Compound  Space group  Method  Result
cubic Sr3AuN  Pm-3m  r2SCAN+rVV10  free-carrier plasma frequency 3.22 eV; rms Fermi velocity ⟨v_F²⟩^(1/2) 4.70 ×10⁵ m/s; ρ0λ product 24.0 ×10⁻¹⁶ Ω m²
CoOs2F12  P-1  r2SCAN+U+rVV10  mean Co Bader volume 9.0 Å3; mean Os Bader volume 10.4 Å3; mean F Bader volume 13.4 Å3